crystal & symmetry & system & theory & v$_t$ (polycrystal) [km/s] & θ$_D$ from elastic constants [K] & observed \\
\hline
TiMg$_3$B$_8$ & P6/mmm, No. 191 & - & GGA-PBEsol & 6.923 & 1085 & - \\
Ni$_2$HfSi$_2$ & Fmmm, No. 69 & - & GGA-PBEsol & 3.122 & 439.3 & - \\
CdZnLi$_2$As$_2$ & P$\bar{4}$m2, No. 115 & - & GGA-PBEsol & 2.707 & 337.1 & - \\
L12 Cu$_3$Al & - & - & PET-OMAD-S (machine-learned potential) & 2.604 & 380.4 & - \\
ordered Mg$_{0.25}$Zn$_{0.75}$Te & P$\bar{4}$3m, No. 215 & - & GGA-PBEsol & 1.936 & 209.4 & - \\
TaHfB$_4$ & Pmmm, No. 47 & - & PET-OMAD-S (machine-learned potential) & 4.120 & 642.0 & - \\
Na8S3O & Pm-3m & - & GGA-PBEsol & 2.996 & 361.4 & - \\
LiNaSe & F$\bar{4}$3m, No. 216 & - & PET-OMAD-S (machine-learned potential) & 1.996 & 237.3 & - \\
Zn4Se3O & P-43m & - & PET-OMAD-S (machine-learned potential) & 2.369 & 294.9 & - \\
ordered Cs$_{0.25}$K$_{0.75}$H & Pm$\bar{3}$m, No. 221 & - & PET-OMAD-S (machine-learned potential) & 1.964 & 219.6 & - \\
ordered HgTe$_{0.25}$Se$_{0.75}$ & P$\bar{4}$3m, No. 215 & - & Stillinger-Weber (force field) & 1.455 & 157.5 & - \\
B3 zinc oxide & - & -1% strain applied along the [001] axis & GGA-PBEsol & 2.595 & 383.5 & unstrained ZnO (P63mc): transverse speed of sound 2.945 km/s (300 K), Debye temperature 415 K \\
ordered K$_{0.5}$Na$_{1.5}$O & Pn$\bar{3}$m, No. 224 & - & GGA-PBEsol & 2.430 & 321.0 & - \\
Al4P3As & P-4m2 & - & GGA-PBEsol & 4.030 & 483.8 & - \\
AlBP$_2$ & P3m1, No. 156 & -1.5% strain applied along the [1$\bar{1}$00] axis & GGA-PBEsol & 5.244 & 692.2 & - \\
ordered Cs$_{0.5}$Rb$_{0.5}$F & P4/mmm, No. 123 & - & GGA-PBEsol & 1.684 & 193.0 & - \\
GaBP2 & P3m1 & +1% biaxial strain in the (0001) plane & GGA-PBEsol & 4.599 & 602.1 & - \\
AlBAs$_2$ & R3m, No. 160 & (0001) in-plane biaxial strain of -0.75% & GGA-PBEsol & 3.751 & 472.7 & - \\
Rb$_4$IF$_3$ & Pm$\bar{3}$m, No. 221 & - & DFT-LDA & 1.673 & 178.6 & - \\
cubic magnesium silicide & - & -0.75% strain applied along the [110] axis & GGA-PBEsol & 4.709 & 560.9 & unstrained Mg2Si (Fm-3m): Debye temperature 450 K (300 K) \\
ordered ZnTe$_{0.25}$Se$_{0.75}$ & P$\bar{4}$3m, No. 215 & - & Stillinger-Weber (force field) & 2.479 & 284.6 & - \\
ordered AlP$_{0.5}$As$_{0.5}$ & I$\bar{4}$2d, No. 122 & - & DFT-LDA & 3.758 & 450.3 & - \\
Ti4C3N & Pm-3m & - & PET-OMAD-S (machine-learned potential) & 5.696 & 881.0 & - \\
PtIr & P4/mmm, No. 123 & - & PET-OMAD-S (machine-learned potential) & 2.546 & 346.6 & - \\
AlBNAs & R3m, No. 160 & -3% strain applied along the [0001] axis & GGA-PBEsol & 4.900 & 705.1 & - \\
ordered Sc$_{0.5}$Al$_{0.5}$N & P3m1, No. 156 & (0001) in-plane biaxial strain of +0.8% & GGA-PBEsol & 4.171 & 604.1 & - \\
AgNi$_3$Mg$_4$Sb$_4$ & P$\bar{4}$3m, No. 215 & - & GGA-PBEsol & 2.652 & 329.0 & - \\
L10 AgPd & P4/mmm & - & PET-OMAD-S (machine-learned potential) & 2.044 & 274.6 & - \\
ZnBeSe$_2$ & P$\bar{4}$m2, No. 115 & - & DFT-LDA & 2.834 & 352.1 & - \\